Simulation summary

## Y2ScAlN4 (R3m), +3% shear strain between [1-100] and [11-20]
PBEsol results
energy relative to the unstrained cell: 3.561 meV/atom
shear stress: 3.170 GPa

## ordered GaSe$_{0.625}$S$_{0.375}$ (Cm, No. 8), -3.6% biaxial strain in (100), no Poisson relaxation
PBE+D3(BJ) results
energy relative to the unstrained cell: 27.20 meV/atom
mean in-plane stress, positive in tension: -5.343 GPa

## Ag$_{2}$InO$_{4}$Sc (P-3m1, No. 164), +2% biaxial strain in (0001), no Poisson relaxation
PBEsol results
energy relative to the unstrained cell: 8.103 meV/atom
mean in-plane stress, positive in tension: 4.816 GPa

## w-BN, ε_[11-20] = +3%, uniaxial
non-SCC DFTB (tight binding) results
energy relative to the unstrained cell: 10.98 meV/atom
uniaxial stress, positive in tension: 17.55 GPa

## Pb2HgSn2Te5 (P4mm), +2% biaxial strain in the (001) plane, other dimensions held
PET-OMAD-S (machine-learned potential) results
energy relative to the unstrained cell: 7.446 meV/atom
mean in-plane stress, positive in tension: 1.925 GPa

## InGaN2 (P3m1), +2% uniaxial strain along [11-20]
PBE results
energy relative to the unstrained cell: 3.064 meV/atom
uniaxial stress, positive in tension: 3.569 GPa

## Mg$_{5}$O$_{7}$Zn$_{2}$ (I4/mmm, No. 139), ε_[001] = -1.2%, uniaxial
SevenNet-l3i5 (machine-learned potential) results
energy relative to the unstrained cell: 0.868 meV/atom
uniaxial stress, positive in tension: -2.403 GPa

## AlGa3O6 (Cm), +2% biaxial strain in the (010) plane, other dimensions held
GFN1-xTB (tight binding) results
energy relative to the unstrained cell: 7.571 meV/atom
mean in-plane stress, positive in tension: 5.214 GPa

## ordered Zr$_{0.5}$Ti$_{0.5}$Si (Pmn2$_{1}$, No. 31), +2.4% isotropic strain within the (001) plane
PET-OMat-S (machine-learned potential) results
energy relative to the unstrained cell: 16.33 meV/atom
mean in-plane stress, positive in tension: 6.376 GPa

## α-TiNBr (Pmmn), -3% uniaxial strain along [001]
vdW-DF-C09 results
energy relative to the unstrained cell: 2.550 meV/atom
uniaxial stress, positive in tension: -1.625 GPa

## HgMgS2 (P3m1), +2% uniaxial strain along [0001]
PBE results
energy relative to the unstrained cell: 1.967 meV/atom
uniaxial stress, positive in tension: 1.321 GPa

## AgAuLi$_{2}$Sn$_{2}$ (P-6m2, No. 187), +2% biaxial strain in (0001), no Poisson relaxation
PET-OMAD-S (machine-learned potential) results
energy relative to the unstrained cell: 7.856 meV/atom
mean in-plane stress, positive in tension: 3.111 GPa

## BaNb$_{2}$O$_{6}$Sn (P4/mmm, No. 123), -3% biaxial strain in (001), no Poisson relaxation
PBEsol results
remark: doubtful
energy relative to the unstrained cell: 39.75 meV/atom

## ordered Mg$_{0.5}$Zn$_{0.5}$SiO$_{3}$ (R3, No. 146), -3.6% [11-20] uniaxial strain, lateral dimensions fixed
PET-OMAD-S (machine-learned potential) results
energy relative to the unstrained cell: 16.15 meV/atom
uniaxial stress, positive in tension: -16.48 GPa

## Co$_{2}$Fe$_{3}$Mn (P-3m1, No. 164), +1.5% isotropic strain within the (0001) plane
PET-OMat-S (machine-learned potential) results
energy relative to the unstrained cell: 5.882 meV/atom
mean in-plane stress, positive in tension: 5.332 GPa

## Al$_{2}$AsGaP$_{2}$ (Imm2, No. 44), +4.5% [001]/[100] shear strain
r2SCAN results
energy relative to the unstrained cell: 8.778 meV/atom
shear stress: 2.942 GPa

## Al$_{2}$O$_{6}$ScY (P-3m1, No. 164), +1% biaxial strain in (10-10), no Poisson relaxation
PET-OMat-S (machine-learned potential) results
energy relative to the unstrained cell: 2.914 meV/atom
mean in-plane stress, positive in tension: 4.020 GPa

## GeSi$_{12}$Sn (R3m, No. 160), +1.5% biaxial strain in (0001), no Poisson relaxation
GFN1-xTB (tight binding) results
energy relative to the unstrained cell: 5.587 meV/atom
mean in-plane stress, positive in tension: 2.538 GPa

## ordered Cd$_{0.75}$Zn$_{0.25}$S (P-43m, No. 215), +1.5% [001]/[110] shear strain
PBEsol results
energy relative to the unstrained cell: 0.485 meV/atom
shear stress: 0.452 GPa

## GeSi$_{5}$W$_{3}$ (Fmm2, No. 42), ε_[001] = -2%, uniaxial
MACE-MPA-0 (machine-learned potential) results
energy relative to the unstrained cell: 9.729 meV/atom
uniaxial stress, positive in tension: -11.40 GPa

## Ti2NbCo2Al3 (Pmm2), -3.6% uniaxial strain along [100], other dimensions held
PET-OMat-S (machine-learned potential) results
energy relative to the unstrained cell: 11.68 meV/atom
uniaxial stress, positive in tension: -7.218 GPa

## Ru3NiCuAl3 (Amm2), +1% biaxial strain in the (001) plane, other dimensions held
MACE-MPA-0 (machine-learned potential) results
energy relative to the unstrained cell: 3.323 meV/atom
mean in-plane stress, positive in tension: 3.939 GPa

## HfSe$_{6}$TiZr, atomically thin sheet, biaxial strain ε$_{∥}$ = -1.2%
PBEsol results
energy relative to the unstrained cell: 2.930 meV/atom
mean in-plane stress, positive in tension: -1.004 N/m

## Pb6SSe2Te3 (C2/m), +1.2% biaxial strain in the (001) plane
PET-OMAD-S (machine-learned potential) results
energy relative to the unstrained cell: 1.224 meV/atom
mean in-plane stress, positive in tension: 0.557 GPa